DFT (PBEsol) run on CsCl-type CoSi, Mg substitutional on Co, 1 in 16 finished: lattice constant a = 2.776 Å, mean distance from the doped site to its 8 nearest neighbours = 2.523 Å, change in volume per atom = 2.594 %
r2SCAN+D3(BJ) run on 3R-WS2 finished: lattice constant a = 3.171 Å, lattice constant c = 18.56 Å, density = 7.645 g/cm³, mean distance to the nearest neighbour = 2.405 Å, mean spacing of the layers = 6.185 Å [experiment: a = 3.158, c = 18.49 Å (3R), density = 7.73 g/cm³ (3R)]